compound; method; remark; dissociation energy at 0 K [eV]
gas-phase release of a singly charged chlorine cation from SnF2Cl⁺ to form SnF2; ωB97M-V//ωB97X-D3(BJ); not checked against measurements; 5.02
dissociation of gaseous MgCl(NH2)⁻ into MgCl⁻ and NH2; ωB97M-V//ωB97X-D3(BJ); not checked against measurements; 2.47